Simulation summary

Sc4Pd3In (space group R-3m), neutral In vacancy, In-rich | r²SCAN | E_form 1.70 eV
Mn2Fe5Al (space group P4/mmm, #123), neutral Fe vacancy (V_Fe), Fe-rich | r²SCAN | E_form 1.80 eV
CaPb3Te4 (space group R-3m, #166), neutral Pb vacancy (V_Pb), Pb-rich | r2SCAN+rVV10 | E_form 1.86 eV
La2Ag5Al5 (space group Pmmm), neutral Al vacancy, Al-rich | r²SCAN | E_form 1.62 eV
CaLaMnNbO6 (space group Pc, #7), neutral O vacancy (V_O), O-rich | r²SCAN | E_form 6.28 eV
Hf3Si2 (space group P4/mbm, #127), neutral Hf vacancy (V_Hf), Hf-rich | r²SCAN | E_form 3.49 eV
CsNdS2 (space group P63/mmc), neutral S vacancy, S-rich | r2SCAN+rVV10 | E_form 4.98 eV
tetragonal perovskite strontium stannate, neutral O vacancy (V_O), O-rich | r²SCAN | E_form 4.62 eV
InSbSe (space group Pm, #6), neutral In vacancy (V_In), In-rich | r2SCAN+rVV10 | E_form 2.27 eV
ordered Cd0.75Zn0.25Te (space group I-42m, #121), neutral Cd vacancy (V_Cd), Cd-rich | r2SCAN+rVV10 | E_form 2.70 eV
Ag2HgSnTe4 (space group I-42m), neutral Te vacancy, Te-rich | r2SCAN+rVV10 | E_form 1.40 eV
Rb2Bi4Se7 (space group P21/m), neutral Se vacancy, Se-rich | r²SCAN | E_form 1.87 eV